formula	space group	system	functional	remark	Δρ_0/c in the dilute limit [μΩ cm per at.%]
cubic PdAl	P2_13	off-center Cl on the Pd site	r²SCAN + defect scattering theory	not checked against measurements	59.9